DFT results

decomposition of surface-bound IrO3 to surface-bound IrO2 and oxygen adatom on Ir(100) by harmonic transition-state theory on rev-vdW-DF2 (remark: this method missed its lab check on barriers; no saddle, as the path falls straight to the products) → log10 of the forward rate constant in s⁻¹ (200 °C) 11.9, log10 of the forward rate constant in s⁻¹ (300 °C) 12.1, log10 of the forward rate constant in s⁻¹ (400 °C) 12.1, log10 of the backward rate constant in s⁻¹ (300 °C, per site at unit coverages) 2.7
the reaction Rh(hfac)(CO)2* + H* → Rh(CO)2* + Hhfac* on Rh(111) precovered with 7.6 H per nm², 1.57 nm² cell, Hhfac: hexafluoroacetylacetone (enol), hfac: hexafluoroacetylacetonate by harmonic transition-state theory on optB88-vdW//rev-vdW-DF2 (remark: the same calculation in rev-vdW-DF2 missed its lab check on clean surfaces' barriers; the barrier may be too low, as DFT didn't follow the whole path; DFT didn't follow the whole path; may be too fast, as any rise to the separated fragments isn't counted) → log10 of the forward rate constant in s⁻¹ (200 °C, per site at unit coverages) 1.5, log10 of the forward rate constant in s⁻¹ (300 °C, per site at unit coverages) 3.7, log10 of the forward rate constant in s⁻¹ (400 °C, per site at unit coverages) 5.2
the reaction MoH2(EtCp)2* → MoH2(EtCp)* + (EtCp)* on Mo(110) precovered with 1.7 (EtCp) per nm², 1.75 nm² cell by harmonic transition-state theory on rev-vdW-DF2 (remark: this method missed its lab check on clean surfaces' barriers; an adsorbate's ring lies on the surface, and has nearly left its metal; only an estimate, as no saddle converged; may be too fast, as any rise to the separated fragments isn't counted) → log10 of the forward rate constant in s⁻¹ (200 °C) 4.2, log10 of the forward rate constant in s⁻¹ (300 °C) 5.6, log10 of the forward rate constant in s⁻¹ (400 °C) 6.7